The point defect O_P in Ga₂MgBa₂P₄ (C2/m, monoclinic) (Wyck. 4i, x/a = 0.48, y/b = 0, z/c = 0.23) was studied in HSE06, where its transition level ε(+1/0) measured from the VBM equals 0.90 eV and its transition level ε(+1/0) measured down from the CBM equals 0.01 eV.
Within r2SCAN+rVV10 with HSE06 band edges, Sb on Te's site in Al2Te5 (C2/m) (site 2a at 0 0 0) is found to have an emission FWHM at room temperature for hole capture in charge state -1 of 0.26 eV.